Simulation summary

compound; functional; remark; decadic logarithm of the forward rate coefficient in s⁻¹ at 200 °C; decadic logarithm of the forward rate coefficient in s⁻¹ at 300 °C; decadic logarithm of the forward rate coefficient in s⁻¹ at 400 °C; log10 of the backward rate constant in site⁻¹ s⁻¹ at 300 °C and unit coverages
the reaction Ti(N(CH3)2)2(C2H4)Cl* → Ti(N(CH3)2)2Cl* + C2H4* on Al-terminated Al3Ti(110); harmonic transition-state theory on optB88-vdW//rev-vdW-DF2; "the same calculation in rev-vdW-DF2 missed its lab check on barriers; DFT didn't follow the whole path"; 6.7; 7.8; 8.6; 4.9